First-principles data

| crystal | symmetry | system | functional | remark | result |
|---|---|---|---|---|---|
| Au atom occupying an Ti site in amorphous Ru50Ti50 | - | site average | DFT-r2SCAN | a learned potential made the glass | Au Bader charge -1.02 e; atoms-in-molecules (AIM) volume of Au 20.0 Å³; Au magmom 0 μB; distance from Au to its nearest neighbor 2.53 angstrom |
| interstitial Au in amorphous W39Si23N38 | - | geometry-optimized from the largest cavities, site average | DFT-r2SCAN | a learned potential made the glass | Bader charge of Au at its equilibrium site -0.45 e; atoms-in-molecules (AIM) volume of Au at its stable site 20.9 Å³; on-site magnetic moment of gold in its relaxed configuration 0 μB; shortest Au–X distance (X = any atom), relaxed geometry 2.34 angstrom |
| interstitial Au in OSG (SiCOH) (a quarter of bridging linkages CH2) | - | q = 0, ensemble mean over amorphous models, lowest-energy site in each | DFT-r2SCAN | the glass is a bond-switching model | Au Bader charge -0.15 e; total spin magnetic moment 1 μB |
| Au atom occupying an Ni site in amorphous Ni55W45 | - | site average | DFT-r2SCAN | a learned potential made the glass | Au Bader charge -0.91 e; atoms-in-molecules (AIM) volume of Au 17.2 Å³; Au magmom 0 μB; distance from Au to its nearest neighbor 2.45 angstrom |
| interstitial Au in amorphous Ru72B28 | - | geometry-optimized from the largest cavities, site average | DFT-r2SCAN | a learned potential made the glass | Bader effective charge of Au at the easiest hop's saddle, positive for electron loss -0.39 e; atomic volume of Au from Bader analysis, saddle point of the easiest hop 16.9 Å³; μ(Au) at the saddle point, lowest-barrier hop 0 μB; nearest-neighbour distance of Au at the saddle point of the lowest-barrier hop 2.27 angstrom |
| niobium monocarbide | Fm-3m | vacancy-assisted gold migration, C-site substitutional–vacancy pair, vacancy also on the C site | DFT-r2SCAN | - | Bader charge of Au in the lowest-energy configuration -0.99 e; magnetic moment of the gold atom in the minimum-energy configuration 0 μB; relaxation volume in the lowest-energy state 15.8 Å³; d_min(Au-Nb) in the lowest-energy configuration 2.52 angstrom; d_min(Au-C) in the lowest-energy configuration 3.17 angstrom |
| tungsten carbide | P-6m2 | gold interstitial migration | DFT-r2SCAN | - | Bader charge of Au in the lowest-energy configuration -0.72 e; magnetic moment of the gold atom in the minimum-energy configuration 0 μB; relaxation volume in the lowest-energy state 22.1 Å³; d_min(Au-C) in the lowest-energy configuration 2.02 angstrom; d_min(Au-W) in the lowest-energy configuration 2.37 angstrom |
| interstitial Au in amorphous HfSiO4 | - | q = 0, ensemble mean over amorphous models, lowest-energy site in each | DFT-r2SCAN | a learned potential made the glass | Au Bader charge 0.01 e; total spin magnetic moment 1 μB |